Computed values

compound  symmetry  system  method  remark  result
polar orthorhombic (Pca21) Hf$_{0.5}$Zr$_{0.5}$O$_{2}$ with La on 12.5% of the cation sites and compensating vacancies on 3.12% of the O sites  -  Hf$_{14}$Zr$_{14}$La$_{4}$O$_{62}$ SQS supercell, one configuration, matched to the polar phase's (001) plane at -2% biaxial strain, own lowest-energy orientation  r2SCAN  not checked against measurements  excess energy over the monoclinic thin film -20.6 meV per formula unit
Al  Fm-3m  Br at a vacancy trap site, bromine uptake from HBr with H$_{2}$ evolution, at a site bordered by 12 Al, counting the cost of creating the vacancy  PBEsol on rescaled r2SCAN geometries  not checked against measurements  solution energy E$_{sol}$ excluding zero-point energy 1.99 eV; energy of solution corrected for zero-point vibrations using r2SCAN frequencies 1.98 eV
Ru(0001), with a quarter layer of O in hcp hollows (2×2)  -  C atom (bonded to 3 H and N; C-N 1.47 Å; one of 3 alike) of intact adsorbed Hf(NEtMe)4, coverage 0.57 per nm²  r2SCAN ΔSCF on r2SCAN+rVV10 geometries  not checked against measurements  core-level C 1s binding-energy shift (relative to C bonded to 3 H and N in gaseous Hf(NEtMe)4, a mean over 4 such atoms, after adding the adsorbate-free surface's work function) -0.45 eV; initial-state part of the C 1s shift (relative to C bonded to 3 H and N in gaseous Hf(NEtMe)4, a mean over 4 such atoms, after adding the adsorbate-free surface's work function) 1.46 eV; final-state (screening) part of the C 1s shift (relative to C bonded to 3 H and N in gaseous Hf(NEtMe)4, a mean over 4 such atoms, after adding the adsorbate-free surface's work function) -1.91 eV
bare TiN(100) surface with no adsorbates  -  band of the Ti-Cl stretch of Cl bonded to Ti (one mode per cell) at the reacting site after the step HfCl4 → HfCl3* + Cl*, A$_{cell}$ = 1.2 nm²  rev-vdW-DF2  such values missed their lab check in r2SCAN+rVV10; the product may have lower forms; less sure, as it couples to atoms that were held  vibrational frequency in the harmonic approximation 307 cm^-1
amorphous mixed oxide of indium, gallium and zinc in the atomic proportions 1:2:1  -  O atom (bonded to 1 In, 1 Ga and 1 Zn; 4.00 Å from the defect) at interstitial H (charge -1; as H on metal; nearest metals Ga at 1.6 Å, Ga at 1.8 Å, Ga at 2.8 Å, In at 3.0 Å and Ga at 3.2 Å)  LAK on r2SCAN geometries  such values missed their lab check; a learned potential made the glass; usually not the lowest form at this charge  ¹⁷O quadrupole coupling C_Q (eQV_zz/h) 5.06 MHz
bare RuAl(110)  -  ordered monolayer of the alcohol C18H38O (R-OH → RO* + ½ H2, R = octadecyl), 3.99 molecules per nm², 1 per cell  rev-vdW-DF2  r2SCAN+rVV10's magnetism here may be an artefact  number of gauche defects in the tails 0 per cell; average number of bonds anchoring the adsorbate to the surface 3 per molecule; average O(molecule)–Al(surface) bond distance 2.00 Å; distance from the adsorbed molecule's O to the surface Ru it is bonded to 2.34 Å
rutile SnO$_{2}$  P4$_{2}$/mnm  N substituting for O adjacent to Sb substituting for Sn, Cs-symmetric defect, net charge 0  HSE06 at r2SCAN's lattice  -  N–Sb bond length at the defect 1.964 Å
a rearranged form of fluorinated hexagonal La2O3(0001), with F, after replacing 1.7 O per nm² by 2 F each  -  1.20 nm² cell  r2SCAN+rVV10  -  back-bond scission count per cell 0
Mg$_{3}$CdTe$_{4}$  P-43m  Cu substituting for Cd, chemically ordered alloy  G0W0 from r2SCAN + r2SCAN+rVV10 relaxation energies  spin-orbit coupling matters here, and is left out; less sure for a partly filled d or f shell; the host's gap may be too narrow; not converged with the cell's size; not checked against measurements  (0/-1) level relative to the valence band maximum 1.14 eV
bare α-Al$_{2}$O$_{3}$(0001)  -  recoil ejection of Al from the surface, kick 50° from the outward normal at a random open azimuth to the outermost Al, which has 3 Al-O bonds to the surface, 1.37 nm² cell at 0 K, single trajectory after a 24.06 eV recoil  r2SCAN molecular dynamics  -  E$_{kin}$,⊥ of the Al atom at 57.26 fs 2.10 eV; E$_{kin}$,⊥ of the Al atom at 70.93 fs 1.71 eV
isolated Pt_ad on Co(0001) (biaxial tension, ε = 3%)  -  -  transition-state theory on RPBE  not checked against measurements; only a scale, as the barrier is under 3 kT  adatom hop rate per path along the easy diffusion direction at 400 °C 1e+11 s⁻¹
beta-Ga$_{2}$O$_{3}$  C2/m  Li substituting for Ga adjacent to an interstitial H atom, charge +1, spin 1, on the Ga site with 4 O at a mean 1.84 Å, about Cs symmetry, nucleus: Li with 4 O at 1.84 to 1.96 Å and 1 H at 2.11 Å, part of the defect, 1.88 Å from the atom with the most spin  HSE06  -  smallest-magnitude principal value of the ⁷Li hyperfine tensor -0.50 MHz; intermediate-magnitude principal value of the ⁷Li hyperfine tensor -4.11 MHz; ⁷Li principal hyperfine coupling constant of largest magnitude -6.11 MHz